clean C54 TiSi2(001) surface, F atom (bonded to Mo) of intact adsorbed MoF6, surface coverage 0.64 nm⁻²
functional: r²SCAN+rVV10
remark: the thin slab distorts; the surface is metastable, as it has a lower form; partly dissociated, with a bond stretched by over 18%; at best metastable, as a reacted form is lower; a bond of the surface opens
bond length d(F-Mo): 1.86 Å
height above the topmost non-hydrogen atom of the adsorbate-free surface: 3.5 Å